Simulation summary

1. Fe3Ir4 intermetallic (space group I4/mmm): DFT-r2SCAN mass per unit volume 16.60 g/cm³, energy above the convex hull of competing phases 140 meV per atom, cohesive energy 6.11 eV atom⁻¹, density of states at the Fermi level 0.84 per eV per atom
2. Ba3LaH8 (barium lanthanum hydride) (space group Pm-3m): DFT-r2SCAN mass per unit volume 4.04 g/cm³, energy above the convex hull of competing phases 52 meV per atom, cohesive energy 3.00 eV atom⁻¹, density of states at the Fermi level 0.24 per eV per atom
3. SrCoSbO5 (space group P2_1/c): DFT-r2SCAN mass per unit volume 5.61 g/cm³, cohesive energy 4.81 eV atom⁻¹
4. iron vanadate (space group I4_1md): r²SCAN+U mass per unit volume 4.69 g/cm³, energy above the convex hull of competing phases 88 meV per atom; vs measured: FeVO4 (P-1): density = 3.65 g/cm³
5. HoFeO3 (space group Pnma): r²SCAN+U mass per unit volume 8.01 g/cm³, energy above the convex hull of competing phases -17 meV per atom; vs measured: density = 7.96 g/cm³ (orthorhombic perovskite)
6. La3CoSi2 (lanthanum cobalt silicide) (space group Pnma): DFT-r2SCAN mass per unit volume 5.78 g/cm³, energy above the convex hull of competing phases 29 meV per atom, cohesive energy 4.90 eV atom⁻¹, density of states at the Fermi level 0.37 per eV per atom
7. silver(III) oxide (space group Fdd2): DFT-r2SCAN mass per unit volume 7.00 g/cm³, energy above the convex hull of competing phases 86 meV per atom, cohesive energy 2.90 eV atom⁻¹; vs measured: density = 7.084 g/cm³
8. In2AlAs3 (indium aluminum arsenide) (space group I-4m2): DFT-r2SCAN mass per unit volume 5.04 g/cm³, energy above the convex hull of competing phases 15 meV per atom, cohesive energy 3.29 eV atom⁻¹